DFT results

Within r²SCAN+rVV10, SiH3Cl adsorbed on a-SiO2 slab with 4.1 surface OH per nm² (1.45 nm² cell) (remark: one patch of a glass that a learned potential made; the slab has a lower form) is found to have a shortest distance from the molecule's Si to the surface's O of 3.05 angstrom and a net Bader charge of the adsorbed molecule of 0.01 e.